Cs2NiH4 in I4/mmm
functional: DFT-r2SCAN
calculated band gap: 1.4 eV

tetragonal Au6 Mn2 Zn1 in P4$_{2}$/mnm
functional: DFT-r2SCAN
calculated band gap: 0.0 eV

Ni2CuAl in I4/mmm
functional: DFT-r2SCAN
calculated band gap: 0.0 eV

BaY5Ag6 in Cmmm
functional: DFT-r2SCAN
calculated band gap: 0.0 eV